Calculated properties

## zinc-blende ZnS, at 4.5 GPa
DFT-PBEsol results
directionally averaged hole effective mass (harmonic mean): 0.361 m₀
experimental value: ZnS (zincblende, F-43m) at ambient pressure: hole mass 0.59 m_e (300 K)